DFT results

DFT-r2SCAN predicts that V8MnBi7O32 in P1, triclinic has a V/N of 13.3 A^3/atom. r²SCAN+rVV10 gives SmOI in P4/nmm, tetragonal an E_form of -3.03 eV per atom.